{"compound": "Al(NMe2)3 adsorbed on α-quartz SiO2(0001) with 9.7 geminal silanols per nm²", "system": "coverage 0.70 per nm², intact", "method": "r2SCAN+rVV10", "remark": "at best metastable, as a reacted form is lower in r2SCAN+rVV10", "deformation energy of the surface [eV]": 0.01, "deformation energy of the adsorbate [eV]": 0.00, "interaction energy of the deformed adsorbate and surface [eV]": -0.40, "nonlocal dispersion term of the adsorption energy [eV]": -0.29}